Formula, System, Functional, Remark, Estimated outward translational energy of the desorbed O atom after a recoil of 10.56 eV [eV], Estimated outward translational energy of the desorbed O atom after a recoil of 11.14 eV [eV], Estimated outward translational energy of the desorbed O atom after a recoil of 12.39 eV [eV]
(110)-oriented aluminum with 6.7 × 10¹⁴ oxygen atoms/cm² added to its bare surface, "recoil ejection of O from the surface, O knocked outward at 0° to the surface normal, no atom higher, 2 O-Al bonds to the substrate, 0.90 nm² supercell at 0 K", r²SCAN molecular dynamics, not checked against measurements, 0.84, 1.62, 3.01